First-principles data

Sc6IrGa2 (space group Immm) by DFT (r2SCAN) => mean Sc Bader volume 14.9 Å3, mean Ir Bader volume 39.9 Å3, mean Ga Bader volume 27.2 Å3
Ca6Rh2N (space group P21/c) by DFT (r2SCAN) => electronic density of states at the Fermi level N(EF) 0.40 per eV per atom